Computed values

r2SCAN on r2SCAN+rVV10 geometries predicts that the reaction Si-CH3 + H2 → Si-H + CH4 of one molecule with one Si-CH3 bond in Si22C22O33H66 model of organosilicate glass (SiCOH) with a methyl-to-silicon ratio of 1 (single typical site: bond length 1.84 Å, Si under attack with 3 O and 1 C neighbors, departing C with 3 H and 1 Si neighbors and angles to the bond of 110°, 111° and 113°) (remark: not checked against measurements; the glass is a bond-switching model) has an encounter complex energy relative to the infinitely separated molecule and glass of 0.06 eV. rev-vdW-DF2 gives the dissociation of adsorbed HCOOH into adsorbed CHOH and O on F-precovered Ir(111) (11.6 F atoms per nm²) (lateral cell area: 1.03 nm²) (remark: not checked against measurements) a reaction energy for separately adsorbed reactants and products of 0.36 eV. r2SCAN on r2SCAN+rVV10 geometries predicts that a free-standing (001) film of 8 cation layers cut from tetragonal (P42/nmc) HfO2 (indexed on a 3.6 × 3.6 × 5.2 Å cell, with 2 H2O taken up on each face per 25 Å² cell) (remark: not checked against measurements; it may have no barrier to the lower form; only metastable) has a relative energy ΔE taking the bulk m-phase (P21/c) and isolated H2O at 0 K as zero of 180.8 meV per cation. r2SCAN gives a freestanding 0.67-nm-thick (110)-oriented thin film of Mo (space group Im-3m, no. 229) (3-atomic-layer slab, ordered Cl adsorption on the top side at a coverage of 7.1 × 10¹⁴ atoms/cm²) an electronic density of states D(EF) per atom of the conducting material of 0.941 states/(eV atom). HSE06 predicts that a nearest-neighbor Zn_Si–C_i pair in diamond cubic Si (charge -1, spin 1/2, about C2v symmetry, nucleus: C with 2 Si at 1.79 to 1.80 Å and 1 Zn at 1.94 Å, part of the defect and with the most spin) (remark: a lower, rearranged state exists) has a ¹³C isotropic hyperfine parameter a_iso of 58.8 MHz, a ¹³C anisotropic hyperfine parameter b (A∥ = a + 2b) of 49.9 MHz, a Voronoi spin population of the atom of 0.591 electrons, a spin-up minus spin-down s occupation in the atom's PAW sphere of 0.018 electrons and a p contribution to the site's PAW-sphere spin magnetisation of 0.292 electrons. r2SCAN+rVV10 predicts that the 6-cation-layer unsupported (112) slab of anatase TiO2 (space group I41/amd) (with 1 NH in place of 1 O per face in a 29 Å² surface unit cell) (remark: the same calculation in HSE06 missed its lab check; sensitive to the arrangement of H; the k-mesh can miss a band edge) has an IE from the bulk valence band edge (two-face mean) of 7.19 eV. B3LYP-D4/C-PCM gives the first transition state in the aqueous cleavage of the Si-Si bond of Si(OSiH3)2(SiH3)-SiH3 (a cluster model of silicon under its native oxide) by HF (3 further explicit waters, etchant at 1 mol/L, associative path; at this point: Si-F forms and 2 H transfers) a d(Si–Si) for the bond to the leaving group of 2.350 Å, an imaginary frequency (absolute value) of 494 1/cm, an interatomic distance r(Si-F) for the developing bond of 1.942 Å and a ∠(incoming group···central atom–leaving group) of 88 deg. ωB97X-D3(BJ) gives the silylation channel of the gas-phase AlH(CH3)2 + SiH4 reaction leading to AlH(SiH3)(CH3) + CH4 an entropy change from separated reactants to the transition state on the singlet potential energy surface at 298 K and 1 bar of -135.6 J/(mol K) and a vibrational zero-point component of Δ‡H on the singlet PES referenced to the separated reactants of 3.8 kJ/mol.